DFT results

Compound	System	Theory	Remark	⁶¹Ni A-tensor principal value (smallest in magnitude) [MHz]	Nickel-61 hyperfine interaction tensor eigenvalue of second-largest magnitude [MHz]	Largest-magnitude principal value of the ⁶¹Ni hyperfine tensor [MHz]	Core-polarisation contribution to a_iso(⁶¹Ni) [MHz]
silicon	Ni_Si center, charge -2, spin 1, about C3v symmetry, nucleus: Ni with 4 Si at 2.25 to 2.26 Å, part of the defect and with the most spin	hybrid DFT (HSE06)	transition-metal guests' couplings missed their lab check; much of the isotropic part may be the PAW potential's error; the orbital term is left out, and may be large	8.70	8.70	46.8	41.3
beta-gallium oxide	Ni_Ga center, charge 0, spin 1/2, on the Ga site with 6 O at a mean 2.00 Å, about C1 symmetry, nucleus: Ni with 6 O at 1.89 to 2.12 Å, part of the defect and with the most spin	hybrid DFT (HSE06)	transition-metal guests' couplings missed their lab check; much of the isotropic part may be the PAW potential's error; the orbital term is left out, and may be large	-87.2	103	156	90.1